{"formula": "one V atom on free-standing graphene with a six-atom hole (one ring) whose 6 rim atoms each carry one H", "case": "where it lands", "xc": "r2SCAN+rVV10", "atoms-in-molecules (AIM) charge on V [e]": 0.93, "Hirshfeld moment on V [Bohr magnetons]": 3.07, "spin moment of the whole cell (N↑ − N↓) [Bohr magnetons]": 3, "closest V–C distance [Å]": 2.18}
{"formula": "Cu", "sg": "Fm-3m, cubic", "case": "decohesion at a (111) layer of vanadium atoms substituting for copper, 4.52 V per nm² or 1 per 4 primitive cells of the plane, neutral cell, cut between atomic planes 2.06 Å apart, with V in the crystal before cleaving", "xc": "r²SCAN", "partial charge on vanadium from Bader analysis [e]": 0.97, "nearest V–Cu separation [Å]": 2.527, "local magnetic moment on V [Bohr magnetons]": 1.96, "expansion perpendicular to the sheet [Å]": 0.10}